According to DFT-r2SCAN, N on C's site at the C core of the Frank partial of vacancy type in SiC in P63mc (4H polytype, Burgers vector 1/4[0001], line along ⟨11-20⟩, fault plane (0001), lowest core structure found, one defect per 12.3 Å of line) has a N nearest-neighbour distance at the dislocation core (q = +1) of 1.79 Å, a Löwdin Q(N), core site, charge state +1 of -0.90 e, a distance r from the core center, most stable site, charge state +1 of 2.3 Å and an excess Voronoi cell volume in the defect-free core at its preferred segregation site (charge state +1) of -13.0 %.

At the DFT-PBEsol level, the N interstitial at a ⟨100⟩ edge dislocation in cubic Ta in Im-3m, cubic (Burgers vector b = ⟨100⟩, ξ = ⟨011⟩, glide on (011), linear defect density of 1 per 9.3 Å) shows a nearest-neighbor distance of N at the dislocation core of 2.10 Å, a Löwdin atomic charge of N at the dislocation core of -0.60 e, a distance from the dislocation core center to the most stable site of 5.1 Å and an excess Voronoi cell volume at its preferred segregation site in the solute-free core of 4.0 %.